transition-state theory on optB88-vdW//r2SCAN+rVV10 predicts that the reaction OH* + iPrOH → OiPr* + H2O (iPrOH = isopropanol) on amorphous Al2O3 with 7.2 OH per nm² (1.11 nm² cell, gas at 10 Pa) (remark: r2SCAN+rVV10 missed its lab check on sticking probabilities; one patch of a glass that a learned potential made; the slab has a lower form) has an Arrhenius activation energy of the surface reaction starting from the adsorbed state at 250 °C of 0.86 eV, a log10[k(250 °C)/s⁻¹] for the adsorbed precursor state reacting of 3.9, a log10 of the back-reaction rate constant in s⁻¹ at 250 °C of 8.2 and a log10 of the reactive sticking probability at 250 °C of -2.4.
transition-state theory on optB88-vdW//r2SCAN+rVV10 predicts that the reaction Ru(EtCp)2 → C14H17Ru* + H* (by C-H scission; Ru(EtCp)2 = bis(ethylcyclopentadienyl)ruthenium) at a full inhibitor layer of acetic acid (bound by AcOH → C2H3O* + O* + ½ H2; 3.9 per nm²), less one molecule per cell, on bare Mo(110) (1.54 nm² cell, gas at 10 Pa) (remark: not checked against measurements; with estimated vibrations) has an Arrhenius activation energy of the surface reaction starting from the adsorbed state at 250 °C of 0.84 eV, a log10[k(250 °C)/s⁻¹] for the adsorbed precursor state reacting of 4.8, a log10 of the back-reaction rate constant in s⁻¹ at 250 °C of 10.9 and a log10 of the reactive sticking probability at 250 °C of -1.4.
transition-state theory on rev-vdW-DF2//r2SCAN+rVV10 gives the reaction [C5H4N]* + Mo(CO)6 → [C5H4N]Mo(CO)5* + CO at a full inhibitor layer of pyridine (bound by pyridine → C5H4N* + ½ H2; 4.7 per nm²) on bare W(110) surface (lateral cell area 1.48 nm², under 10 Pa of gas) (remark: not checked against measurements; a higher saddle may lie on the way; with estimated vibrations) an Arrhenius activation energy of the surface reaction starting from the adsorbed state at 250 °C of 2.94 eV, a log10[k(250 °C)/s⁻¹] for the adsorbed precursor state reacting of -18.3, a log10 of the back-reaction rate constant in s⁻¹ at 250 °C of 4.2 and a log10 of the reactive sticking probability at 250 °C of -32.7.
transition-state theory on rev-vdW-DF2//r2SCAN+rVV10 gives the reaction Si-H* + RuO4 → Si-(RuO4·H)* on β-Si₃N₄(0001) with 6.0 Si-H/nm² and 6.0 NH/nm² (lateral cell area 1.50 nm², under 10 Pa of gas) (remark: this method missed its lab check on sticking probabilities; an electron probably moves on adsorption) an Arrhenius activation energy of the surface reaction starting from the adsorbed state at 250 °C of 0.24 eV and a log10[k(250 °C)/s⁻¹] for the adsorbed precursor state reacting of 9.9.
transition-state theory on optB88-vdW//r2SCAN+rVV10 predicts that the reaction RuCp2 → C10H9Ru* + H* (by C-H scission, on the surface's metal atoms; RuCp2 = bis(cyclopentadienyl)ruthenium) at a full inhibitor layer of bis(dimethylamino)dimethylsilane (bound by SiMe2(NMe2)2 → SiC4H12N* + C2H6N*; 1.1 per nm²) on bare (100) face of TiN (lateral cell area 1.78 nm², under 10 Pa of gas) (remark: not checked against measurements; its electronic state is in doubt; with estimated vibrations) has an Arrhenius activation energy of the surface reaction starting from the adsorbed state at 250 °C of 1.73 eV and a log10[k(250 °C)/s⁻¹] for the adsorbed precursor state reacting of -3.9.
transition-state theory on optB88-vdW//r2SCAN+rVV10 gives the reaction HfCl4 → HfCl3* + Cl* at a full inhibitor layer of pyridine (bound by pyridine → C5H4N* + ½ H2; 4.7 per nm²) on bare Cu(111) surface (lateral cell area 1.48 nm², under 10 Pa of gas) (remark: not checked against measurements; the inhibitors move aside, over an unknown barrier; with estimated vibrations) an Arrhenius activation energy of the surface reaction starting from the adsorbed state at 250 °C of 1.15 eV, a log10[k(250 °C)/s⁻¹] for the adsorbed precursor state reacting of 1.7, a log10 of the back-reaction rate constant in s⁻¹ at 250 °C of 11.0 and a log10 of the gross forward rate per site in s⁻¹ at 250 °C, not corrected for the reverse reaction of -7.0.
transition-state theory on ωB97M-V//r2SCAN+rVV10 gives the reaction [C4H8O]H* + Ru(EtCp)2 → [C4H8O]Ru(EtCp)* + EtCpH (Ru(EtCp)2 = bis(ethylcyclopentadienyl)ruthenium) at a full inhibitor layer of butanal (bound by butanal + H* → C4H9O*; 3.0 per nm²) on hydroxylated monoclinic ZrO₂ (1̄11) surface with a bridging OH density of 4.5 nm⁻² (lateral cell area 1.33 nm², under 10 Pa of gas) (remark: not checked against measurements; from a constrained structure, not a true saddle; with estimated vibrations) an Arrhenius activation energy of the surface reaction starting from the adsorbed state at 250 °C of 2.30 eV, a log10[k(250 °C)/s⁻¹] for the adsorbed precursor state reacting of -9.7, a log10 of the back-reaction rate constant in s⁻¹ at 250 °C of 8.9 and a log10 of the reactive sticking probability at 250 °C of -20.7.
transition-state theory on HSE06-D3(BJ)//r2SCAN+rVV10 gives the reaction [C4H9O3P]H* + HfI4 → [C4H9O3P]HfI3* + HI at a full inhibitor layer of butylphosphonic acid (bound by BuPO3H2 + OH* → PC4H10O3* + H2O; 3.4 per nm²) on a-SiO₂ with a surface OH coverage of 4.1 per nm² (lateral cell area 1.45 nm², under 10 Pa of gas) (remark: not checked against measurements; one patch of a glass that a learned potential made; the slab has a lower form; with estimated vibrations) an Arrhenius activation energy of the surface reaction starting from the adsorbed state at 250 °C of 0.31 eV, a log10[k(250 °C)/s⁻¹] for the adsorbed precursor state reacting of 10.1 and a log10 of the reactive sticking probability at 250 °C of 0.0.